| formula | space group | case | functional | remark | result |
|---|---|---|---|---|---|
| α-cristobalite SiO2(101) with 4.9 single silanols per nm² | - | band of the O-H stretch of OH bonded to In (one mode per cell) at the reacting site after the step In-O-H* + HfCl4 → In-O-HfCl3* + HCl (earlier: InMe3 binds at O-H and loses Me as CH4, then H2O replaces the grafted group's Me with OH, releasing CH4 (twice)), 1.6 nm² cell | r2SCAN+rVV10 | not checked against measurements; the product may have lower forms | infrared band strength per cell for out-of-plane polarisation 15 km/mol |
| otherwise H-covered 4H-SiC(000-1) with bilayer steps | - | reaction H(g) + CH3* → CH4(g) (abstraction by a radical) at a surface Si atom at a step's edge, a neighbouring Si bears H, 2.62 nm² cell | RPBE//r2SCAN+rVV10 | not checked against measurements | adsorption energy before reaction (negative if bound) 0.08 eV; energy change from separated reactants to products still adsorbed on the surface -1.51 eV; energy required to desorb the gaseous product -0.07 eV |
| additional B atom in a-Ti60Ni40 | - | in one cell, at the most stable site, with nearby atoms Ni 1.97, Ni 2.08, Ni 2.13, Ti 2.25, Ti 2.30, Ti 2.31, Ti 2.36, Ti 2.43 Å away, without zero-point energy | PBEsol on rescaled r2SCAN geometries | not checked against measurements; a learned potential made the glass | solution energy per atom at the lowest-energy site, referenced to α-rhombohedral B -1.12 eV |
| freestanding GaN thin film with (100) surfaces and 8 cation layers derived from the Fm-3m rocksalt structure | - | 2×2 cell, with 2 H2O taken up on each face per 36 Å² cell | LDA on r2SCAN+rVV10 geometries | not checked against measurements; it may have no barrier to the lower form; sensitive to the arrangement of H; only metastable | absolute electrostatic potential energy difference between the vacuum regions on either side of the slab 0.00 eV |
| clean Al(111) surface after addition of 4.8 Br/nm² | - | recoil ejection of AlBr2 from the surface, kick along the outward normal to the group AlBr2 as a whole, which has 1 Al-Al and 1 Al-Br bonds to the surface and whose Al lies 0.98 Å below the highest atom, 0.83 nm² cell at 0 K | r²SCAN | - | length of its Al-Al bond to the surface (before the kick) 2.57 Å; Al–Br distance (bond to the surface, before recoil) 2.43 angstrom; pre-kick mean Al-Br bond length in the group 2.30 angstrom; total Bader charge of the group before recoil 0.43 e; net Bader charge of the kicked aluminum atom prior to recoil 1.98 e; mean Bader charge on the bonded Al neighbors before the kick -0.36 e |
| amorphous In-Zn oxide (In:Zn = 2:1) | - | O atom (neighbours Zn at 2.05 Å (which has 5 O), In at 2.07 Å (5 O), In at 2.20 Å (5 O), In at 2.38 Å (6 O); 3.78 Å from the defect) at an O vacancy (charge 0; the missing O was bonded to 3 In and 1 Zn; nearest metals Zn at 1.8 Å, In at 1.8 Å, In at 2.5 Å, In at 2.7 Å and Zn at 3.8 Å) | LAK ΔSCF on r2SCAN geometries | not checked against measurements; a learned potential made the glass | O 1s core-level shift (CLS) from the mean O binding energy in the pristine film 0.15 eV |
| the gas-phase dissociation Se(NH2)(NHtBu) → Se(NH2) + NHtBu | - | - | ωB97M-V//ωB97X-D3(BJ) | not checked against measurements | D_0 2.16 eV |
| clean InP (110) facet | - | reaction AsH2C(CH3)3(g) → AsH2* + C(CH3)3* (dissociative adsorption; AsH2 goes to the In atom and C(CH3)3 to the P atom) at two bonded surface atoms (bare In and bare P), 1.47 nm² cell | rev-vdW-DF2//r2SCAN+rVV10 | not checked against measurements | adsorption energy before reaction (negative if bound) -0.84 eV; reaction energy ΔE, separated reactants → product -1.18 eV |
| amorphous oxide of In and Zn in the atomic ratio 1:2 | - | O atom (bonded to 1 In and 3 Zn; 3.68 Å from the defect) at interstitial H (charge -1; as a hydroxyl; nearest metals Zn at 2.2 Å, Zn at 2.4 Å, Zn at 2.5 Å, In at 2.7 Å and In at 2.7 Å) | HSE06 on r2SCAN geometries | such values missed their lab check; a learned potential made the glass; metals trap two of the electrons, and in HSE06 such forms are almost never as stable as charge +1; includes a lasting rearrangement of the glass | ¹⁷O quadrupole coupling constant (C_Q) -3.67 MHz |
| diamond cubic silicon | - | pair made of Au on a lattice site and S on a lattice site, charge +1, spin 1, about C3v symmetry, nucleus: Si with 4 Si at 2.33 to 2.36 Å, 3.81 Å from the atom with the most spin, mean of 3 alike | HSE06 | the ground state is unsure; the isotropic part lacks core polarization | weakest principal silicon-29 hyperfine coupling 2.64 MHz; intermediate-magnitude principal value of the ²⁹Si hyperfine tensor 3.50 MHz; ²⁹Si HF tensor principal value Aii (largest in magnitude) 4.23 MHz |
| gas-phase abstraction Co(EtCp)2 + OH → Co(cyclo[C(CH2CH2)CHCHCHCH])(EtCp) + H2O | - | - | transition-state theory with Eckart tunneling on PBE0-D3(BJ)//ωB97X-D3(BJ) | not checked against measurements | log10 rate constant (cm3 molecule-1 s-1, 100 °C, high-P limit) -10.7; log10 rate constant (cm3 molecule-1 s-1, 200 °C, high-P limit) -11.1; log10 rate constant (cm3 molecule-1 s-1, 300 °C, high-P limit) -11.4; log10 rate constant (cm3 molecule-1 s-1, 400 °C, high-P limit) -11.6 |
| wet-etch step in which water cleaves the Ti-O bond of Ti(OSiH3)2(OH)-OSiH3 (cluster model of Ti silicate) | - | 3 further explicit waters, in pure water, hydrolysis | r2SCAN-D4/SMD//B3LYP-D4 | this method missed its lab check; includes the metal's uptake of water; the metal may hold too few waters; forms with a further bridge, which can be much lower, were left out | ΔGRC relative to isolated reactants (T = 25 °C) 14.4 kJ mol⁻¹; free energy barrier to Ti–O bond breaking measured from the isolated reactants at 25 °C 45.5 kJ mol⁻¹; Gibbs free energy change from the separated reactants to the product complex at 25 °C 24.3 kJ mol⁻¹ |
| non-crystalline ZrSiO4 | - | reaction Zr-O + NH3 → Zr-NH2 + H-O of one molecule with one Zr-O bond, at one 2.19 Å bond picked as typical, with the attacked Zr bonded to 7 O, and the leaving O to 1 Si and 2 Zr at angles of 102° and 105° to the bond | transition-state theory on r2SCAN+rVV10 | not checked against measurements; a learned potential made the glass; other bonds change too; may be several orders of magnitude too high; the search is unsure in glasses with a metal; leaves out any barrier to the bond's final parting; includes a lasting rearrangement of the glass; no tunnelling or back reaction | reaction rate per bond at 25 °C in equilibrium with a gas reservoir at 1 bar (log10 of the value in s⁻¹) -26.2 |
| O_i in the interfacial region of Si2N2O on Si(001) | - | 8.2 Å into the Si from interface 1, bonded to 2 Si at charge 0 | HSE06 | one site in one model; shallow levels aren't counted | q for all EF within the Si band gap 0.00 e |
| layered hexagonal phase of ZnO containing sodium at 8.33% and aluminum at 8.33% of the cation sites, constrained to stay flat | - | stress-free, one quasi-random Zn40Na4Al4O48 cell | HSE06 on r2SCAN+rVV10 geometries | not checked against measurements | energy relative to the wurtzite phase 88.3 meV per formula unit |
| wurtzite aluminum nitride | No. 186 | pair made of S substituting for N and an Al vacancy, in its lowest form at each charge | r²SCAN | not checked against measurements | Ω_rel at q = 0 10.7 Å3; strain derivative of the formation energy in charge state 0 under tensile biaxial strain in the (001) plane -157 meV/%; rate of change of the formation energy with uniaxial-stress tensile strain along [100], q = 0, lowest value over orientations -79 meV/%; maximum ∂E_form/∂ε over orientations, uniaxial tension along [100] with lateral relaxation, charge state 0 -44 meV/% |
| Mg/W co-doped zinc-blende AlN (12.5% Mg and 4.17% W, as fractions of cation sites) | - | stress-free, one quasi-random Al40Mg6W2N48 cell | r2SCAN+rVV10 | not checked against measurements | a 4.425 angstrom |
| amorphous In2O3 (a-In2O3) | - | O atom (neighbours In at 2.05 Å (which has 4 O), In at 2.09 Å (5 O), In at 2.10 Å (6 O); 2.91 Å from the defect) at an O vacancy (charge 0; the missing O was bonded to 4 In; nearest metals In at 1.9 Å, In at 2.1 Å, In at 2.3 Å, In at 2.8 Å and In at 3.9 Å) | LAK on r2SCAN geometries | such values missed their lab check; a learned potential made the glass; the structure isn't a minimum in HSE06; it may ionize in a larger cell; the sign means little, as η is near 1 | ¹⁷O quadrupole coupling constant (C_Q) -4.17 MHz; asymmetry ηQ of the quadrupole coupling tensor 0.92 |
| SiH2I adsorbed on Ru/Si-terminated CsCl-type RuSi(110) precovered with 2.1 tmm per nm² | - | 0.97 nm² cell, tmm: trimethylenemethane | optB88-vdW//rev-vdW-DF2 | the same calculation in rev-vdW-DF2 missed its lab check on clean surfaces | formation energy relative to SiH4(g), HI(g) and H2(g) -2.46 eV; weakening of adsorption relative to the clean surface (positive if weaker) -0.20 eV |
| amorphous ZnSnO3 | - | one H2O molecule, at one cell's bottleneck, in a ring of 3 Sn, 2 Zn and 5 O atoms, centred 1.67 Å from the nearest atom of the undisturbed glass, closest contact H to O 1.27 Å | r2SCAN+rVV10 | not checked against measurements; a learned potential made the glass; bonds of the glass change; for the intact gas, which may also react with the glass | activation energy of permeability (peak of the lowest-barrier path across the glass, gas-phase reference) 2.55 eV; ΔE_ZPE for the barrier to permeation 0.08 eV |
| disilicon dinitride oxide | No. 36 | O antisite on the N site, net spin 0 μB at charge -1 and 1 μB at charge -2, in a metastable form at charge -1 | HISS | one charge is never the lowest (negative U); such barriers missed their lab check, and real ones can be far lower | height of the crossing point above the initial-state minimum in the configuration coordinate diagram, electron capture at q = -1 0.29 eV |
| low-density amorphous InGaZnO4 (4.75 g/cm³) | - | Ga atom (neighbours O at 1.81, 1.84 and 1.92 Å; H at 1.63 Å; nearest metal Zn at 2.95 Å; 1.63 Å from the defect) at an O vacancy with one H 4.1 Å away (charge +1; as H on metal; the missing O was bonded to 2 Ga and 1 Zn; the metals nearest to the vacant site are Zn at 2.0 Å, Ga at 2.5 Å, Ga at 3.3 Å, In at 3.6 Å and In at 3.7 Å) | HSE06 ΔSCF on r2SCAN geometries | not checked against measurements; a learned potential made the glass; includes a lasting rearrangement of the glass; without the cell's charged background, about 0.2 eV higher per unit of positive charge | Ga 2p core-level shift (CLS) from the mean Ga binding energy in the pristine film 0.49 eV |
| ferroelectric orthorhombic hafnium oxide | - | C substituting for O, on the O site with 4 Hf neighbours at a mean 2.18 Å, net spin 0 μB at charge +2 and 1 μB at charge +1, in a metastable form at charge +1 | r²SCAN | it has rearranged away from the named sites; such energies were too low in their lab check | vertical transition energy for radiative electron capture, initial charge state +2 0.26 eV; vertical photoionization energy for electron emission from charge state +1 2.38 eV; vertical luminescence energy for valence-band hole capture, initial defect charge +1 2.56 eV; vertical hole photoionization energy of the defect in charge state +2 4.67 eV |
| gaseous SiCl2(NH2) | - | name: amidodichlorosilicon | G0W0@ωB97X-D3(BJ)//ωB97X-D3(BJ) | not checked against measurements | binding energy of the occupied level numbered 7 from the HOMO, degenerate sets counted once 12.9 eV; binding energy of the occupied level numbered 8 from the HOMO, degenerate sets counted once 13.4 eV; binding energy of the occupied level numbered 9 from the HOMO, degenerate sets counted once 13.9 eV; binding energy of the occupied level numbered 10 from the HOMO, degenerate sets counted once 14.2 eV; binding energy of the occupied level numbered 11 from the HOMO, degenerate sets counted once 14.7 eV; binding energy of the occupied level numbered 12 from the HOMO, degenerate sets counted once 15.1 eV |